* SrPt5Au7 intermetallic (space group Imm2): r2SCAN meta-GGA Pt–Pt nearest-neighbor distance 2.69 Å, shortest Pt–Au bond length 2.72 Å, shortest Sr–Au bond length 3.11 Å